Calculations on Cr3 Mg2 O8 (P63mc, #186) with hybrid DFT (HSE06) (remark: the magnetic order is undecided) yield a magnetic moment of 0.5 μB per atom.
With DFT (r2SCAN), we obtain for N1 Pt1 Ti3 (R-3c, #167) a magnetic moment of 0.0 μB per atom.